Co5Ir (space group P4/mmm), -1.5% biaxial strain in the (001) plane by LDA → density of states N(E) averaged over approximately EF ± 0.2 eV 1.369 states/eV per atom, spin polarization around the Fermi energy -29.55 %, maximum spin magnetic moment on a single atom 1.598 Bohr magnetons
cubic NbRu2Al (space group Pm-3m, No. 221) by PBEsol → formation enthalpy -0.57 eV atom⁻¹
tetragonal UNiSb2 (space group P4/nmm, No. 129) by LDA (remark: not the ground state) → V/N 20.1 Å³ per atom
monoclinic GeSiO3 (space group P2/c, No. 13) by PBEsol → mean first-shell distance ⟨R⟩ for the Ge site 2.117 Å
Pd4Ag5 (space group Immm), +1.5% biaxial strain in the (100) plane by HSE06 → V/N 16.6 Å³ per atom
D019 WCo3, (0001)-plane biaxial strain: -1.2% by PBEsol (remark: doubtful) → E_strained − E_unstrained 6.857 meV atom⁻¹
orthorhombic Sc3Mn2IrSnGe2 (space group Amm2, No. 38), +3% axial strain in the [010] direction by r2SCAN → density of states N(E) averaged over approximately EF ± 0.2 eV 0.415 states/eV per atom, spin polarization around the Fermi energy -2.33 %, maximum spin magnetic moment on a single atom 3.584 Bohr magnetons
tetragonal BaAu2AlSn (space group P4/nmm, No. 129), 1.5 GPa by PBEsol → density of states N(E) averaged over approximately EF ± 0.2 eV 0.559 states/eV per atom
CH7F5N6O2S (space group P-1), at 3 GPa by HSE06+D3(BJ) (remark: doubtful) → direction-averaged hole mass mh (harmonic mean) 7.677 m0
tetragonal ordered AgIn0.5Ga0.5S2 (space group I-42m, No. 121) by r2SCAN → bulk elastic modulus 65 GPa
ReNi5Al (space group P4/mmm), on the lattice of MnNi5Al by TM → density of states N(E) averaged over approximately EF ± 0.4 eV 0.881 states/eV per atom
orthorhombic C6H9FO4 (space group P2_12_12_1, No. 19), 4 GPa by r²SCAN+D4 → computed energy band gap 4.55 eV
orthorhombic CoPd2 (space group Cmcm, No. 63), parallel magnetic moments by HSE06 → density of states N(E) averaged over approximately EF ± 0.4 eV 0.299 states/eV per atom, spin polarization around the Fermi energy -37.34 %, maximum spin magnetic moment on a single atom 2.474 Bohr magnetons
C15 TaBe2 by PET-OMat-S (machine-learned potential) → formation enthalpy -0.22 eV atom⁻¹
orthorhombic ordered Ge0.5Sn0.25Si0.25O2 (space group Pmmm, No. 47), +2% axial strain in the [001] direction by HSE12 → computed energy band gap 3.95 eV
triclinic Hf2CoNiSi2Ge2 (space group P1, No. 1), P1-type order, 38% pairs of dissimilar atoms by optPBE-vdW (remark: doubtful: it includes the strain energy of another functional's geometry) → energy difference ΔE with respect to the Pm arrangement having 75% dissimilar-atom pairs -5.792 meV atom⁻¹